Computed values

When B at the Al position in ScAl2N3 (Immm, orthorhombic) (1-in-10 replacement) is calculated with r2SCAN (remark: doubtful: the result may have an error that comes from the set-up or the analysis), the mean distance between the dopant and its 6 nearest neighbours is 1.968 Å.

We ran PBEsol on Sn substituting for Sb (site 2 of 2) in beta-Sb2Te3 (C2/m) (1 in 12) and found that its mean distance between the dopant and its 6 nearest neighbours is 3.112 Å and its change in cell volume per atom is 0.023 %.

When Cd at the Li position in RbLi2H3 (P-3m1, trigonal) (1-in-8 replacement) is calculated with r2SCAN (remark: doubtful), the mean distance between the dopant and its 6 nearest neighbours is 2.231 Å and the change in cell volume per atom is 2.826 %.

We ran PBE on O at the N position (next to 6 Al) in Y2Sc2Al3N7 (R-3m, rhombohedral) (x_O = 14.3%) and found that its mean distance between the dopant and its 6 nearest neighbours is 2.282 Å and its change in cell volume per atom is 2.281 %.